Q: What does r2SCAN molecular dynamics give for the recoil ejection of F from the surface of initially bare Ru(0001), then modified (added F: 1.3 per nm²) (kick along the outward normal to the F atom, which has 3 F-Ru bonds to the surface and is outermost, 0.76 nm² cell at 0 K, one trajectory after a recoil of 4.323 eV) (remark: the fragment may still share charge with the slab where its flight was stopped)?
A: The magnetic moment within the F's atomic spheres (at 8.32 fs) is 0.00 μB, the magnetic moment within the F's atomic spheres (at 18.07 fs) is 0.00 μB, the magnetic moment within the F's atomic spheres (at 27.94 fs) is 0.00 μB, the magnetic moment within the F's atomic spheres (at 42.37 fs) is 0.42 μB and the magnetic moment within the F's atomic spheres (at 58.95 fs) is 0.48 μB.